Ba2Ni2Ag (Immm)
functional: r²SCAN
N(EF): 0.47 per eV per atom

orthorhombic CaNi₂O₁₈P₄V₂ (Pmc2₁)
functional: r²SCAN+U
oxygen 2p occupation number per atom: 5.0
DOS-weighted average of E − E_VBM over occupied O 2p states: -3.55 eV